Calculated properties

## ReWO$_6$ in P4/mmm, Cl dopant on an O site (next to 2 W), dopant: Cl, 4.17%
GGA-PBE results
mean density of states in a window of roughly ±0.4 eV centred on E$_F$: 0.215 states/eV per atom

## GaAl2P3, (010) film, about 12 Å thick ({110} on the underlying cubic axes), with As for the outermost P
HSE06@PBE results
calculated E$_g$^dir: 2.300 eV

## LiTiO2, (001) film, about 8 Å thick, with Ni for the outermost Ti
GGA-PBEsol results
mean density of states in a window of roughly ±0.2 eV centred on E$_F$: 0.298 states/eV per atom
spin polarization around the Fermi energy: -45.77 %
maximum local spin moment: 1.055 Bohr magnetons

## SnSiGe$_2$ in P3m1
GGA-PBEsol results
mass density: 4.896 g/cm^3
⟨d$_{NN}$⟩: 2.469 Å
lattice constant a: 4.101 Å
c-axis lattice parameter: 6.803 Å
average distance d$_{avg}$ from Si to the 4 nearest atoms: 2.462 Å
average distance d$_{avg}$ from Ge to the 4 nearest atoms: 2.527 Å

## Co4HfZrSi4 in C2/m, (010) surface, 7.4 Å film
r²SCAN results
mean density of states in a window of roughly ±0.2 eV centred on E$_F$: 0.907 states/eV per atom

## (010)-oriented Bi$_2$In$_2$Ni$_3$ surface in C2/m, 10.4 Å thick film
r²SCAN results
mean density of states in a window of roughly ±0.2 eV centred on E$_F$: 0.510 states/eV per atom

## strontium disilicide, (11$\bar{2}$0) slab, ca. 10 Å thick, outermost strontium exchanged for calcium
GGA-PBEsol results
remark: doubtful
mean density of states in a window of roughly ±0.2 eV centred on E$_F$: 0.281 states/eV per atom

## NbLi$_3$S$_4$ in P$\bar{4}$3m
GGA-PBE results
B$_0$: 10 GPa

## CaPd2As2, (100) film, about 9 Å thick (on the ordered crystal's own axes), with P for the outermost As
GGA-PBEsol results
⟨d$_{NN}$⟩: 2.484 Å
thickness excluding van der Waals radii: 6.382 Å
substituent–host NN distance in the slab: 2.366 Å

## tantalum, (001) slab, ca. 10 Å thick, outermost tantalum exchanged for iron
GGA-PBEsol results
mean density of states in a window of roughly ±0.2 eV centred on E$_F$: 1.598 states/eV per atom
spin polarization around the Fermi energy: -20.21 %
maximum local spin moment: 1.940 Bohr magnetons

## (010)-oriented W$_3$GeSi$_5$ surface in Fmm2, 13.7 Å thick film
GGA-PBEsol results
⟨d$_{NN}$⟩: 2.544 Å
film thickness t from the outermost nuclear positions: 11.58 Å
smallest interatomic separation: 2.501 Å

## SnGe3 in R3m, (11-20) surface, 4.2 Å film, hydrogen-capped
GGA-PBE results
calculated energy band gap: 1.55 eV

## Ru, (0001) film, about 13 Å thick, with Pd for the outermost Ru
LDA (VWN) results
mean density of states in a window of roughly ±0.2 eV centred on E$_F$: 1.037 states/eV per atom

## Al$_2$Ga$_2$Sr in C2/m
GGA-PBE results
remark: doubtful: it includes the strain energy of another functional's geometry
formation energy from the elements: -0.32 eV/atom

## MnSe2, (001) film, about 9 Å thick, with Te for the outermost Se
GGA-PBEsol results
net spin moment: 1.01 Bohr magnetons per atom

## (111)-oriented cubic strontium fluoride surface in Fm$\bar{3}$m, 10.1 Å thick film
GGA-PBE results
electron affinity (EA): 1.39 eV

## ScAlCO in P63mc, neutral H interstitial, 32-atom cell, from the pure elements
RPBE results
remark: doubtful: it includes the strain energy of another functional's geometry
E$_{form}$: 1.24 eV

## As$_4$Se$_3$S$_3$, freestanding sheet
LDA results
directional harmonic mean hole mass ⟨1/m$_h$*⟩⁻¹: 0.545 mₑ

## IrCo in P4/mmm
LDA results
remark: doubtful: it includes the strain energy of another functional's geometry
ΔE$_{mix}$ vs. Fm$\bar{3}$m Ir and Fm$\bar{3}$m Co: 13.79 meV per atom

## Pt2Mo-type VNi2 in Immm, (001) surface, 14.8 Å film
r²SCAN results
vacuum work function: 4.99 eV

## WZrS$_2$ in Pmm2, neutral Zr antisite on the W site, 32-atom cell, chemical potentials of the pure elements
GGA-PBE results
E$_{form}$: -3.44 eV

## Cd$_3$F$_2$Br$_4$ in I4/mmm
SevenNet-l3i5+D3(BJ) (machine-learned potential) results
average volume per atom: 30.8 A^3/atom

## Sn$_3$Fe$_8$Ti$_4$C in Pm$\bar{3}$m
PET-OMat-S (machine-learned potential) results
formation energy from the elements: -0.03 eV/atom

## Al$_4$GaInSc$_6$N$_{12}$ in P$\bar{1}$
PET-OMat-S (machine-learned potential) results
arithmetic mean of the Voigt and Reuss shear moduli: 122.0 GPa
E$_{Hill}$: 305.2 GPa
largest normal-mode wavenumber at the simulation cell's Brillouin-zone center: 685.4 1/cm
energy relative to the composition-weighted average of Sc$_3$InAl$_2$N$_6$ and Sc$_3$GaAl$_2$N$_6$ in their C2/m forms: 3.601 meV per atom

## body-centered cubic molybdenum, neutral Mo vacancy, 32-atom supercell
r2SCAN+D3(BJ)-ATM results
mean density of states in a window of roughly ±0.4 eV centred on E$_F$: 0.619 states/eV per atom

## Ba2TiNbO6 in P4/mmm
GGA-PBE results
mean density of states in a window of roughly ±0.4 eV centred on E$_F$: 0.216 states/eV per atom

## WV2MoO10 in P-4
PBE+D3(BJ) results
maximum local spin moment: 0.886 Bohr magnetons

## CoAg in P-6m2, (11-20) surface, 6.7 Å film
GGA-PBEsol results
vacuum work function: 4.39 eV

## CuNa$_3$O$_2$ in Ibam, neutral Cu-site vacancy, 24-atom supercell
GGA-PBEsol results
net magnetic moment of the simulation cell (spin only): 1 Bohr magnetons
maximum local spin moment: 0.149 Bohr magnetons

## NbTaO$_5$ in P2/m, H dopant on an O site (site 6 of 6), dopant: H, 5%
GGA-PBE results
calculated widest DOS gap near the Fermi level E$_F$: 2.704 eV
calculated ε(lowest unoccupied) − ε(highest occupied): 0.000 eV

## GaInPAs in Cm
WC results
formation energy from the elements: -0.25 eV/atom

## (110)-oriented chalcopyrite copper indium sulfide surface, 5.8 Å thick film
r²SCAN results
ionization potential: 5.33 eV
lab value: CuInS2 (I-42d): ionisation energy = 5.05 eV